First-principles data

LAK + a wind-force scattering model predicts that the exchange of a host Hf atom with a neighboring Hf vacancy in HfSi2 (hafnium disilicide) (space group #63) (jump distance 3.58 Å, fractional displacement (0, -0.21, -0.5)) (remark: the same calculation in r2SCAN missed its lab check; another atom leaves its site on the way; its sign is often wrong in transition metals) has a K (= Z*w·ρ, j ∥ jump direction, negative along the electron flow) of 23 micro-ohm cm.
r²SCAN+rVV10 gives a nonpolar o-phase (Pbcn) HfO2 (100) film with 6 layers of metal ions and vacuum on both sides (Miller indices refer to a 4.9 × 5.7 × 5.2 Å cell, 1 O per 30 Å² cell on each surface replaced by 2 F each) (remark: not checked against measurements) a tensile surface stress along the 5.20 Å in-plane lattice vector (compression negative) of -1.15 N/m, a diagonal component of the surface stress tensor perpendicular to the 5.20 Å lattice vector (tension taken as positive) of -0.23 N/m and a magnitude of the shear component of the surface stress along the 5.20 Å axis of 0.00 N/m.
ωB97X-D3(BJ) gives gaseous Ta(tBu)Cl4⁺ (doublet, cation of: (tert-butyl)tetrachlorotantalum) a vibrational zero-point energy of 3.441 eV.
r²SCAN on HSE06 geometries predicts that N on O's site next to a vacancy of Zn in wurtzite ZnO (space group P63mc) (charge +1, spin 1, about C1 symmetry, nucleus: Zn with 3 O at 1.92 to 1.95 Å and 1 N at 2.14 Å, 2.14 Å from the atom with the most spin) (remark: the isotropic part lacks core polarization) has an a_iso(⁶⁷Zn) of 18.8 MHz and an axial hyperfine parameter b(⁶⁷Zn) (where A∥ = a + 2b) of 3.30 MHz.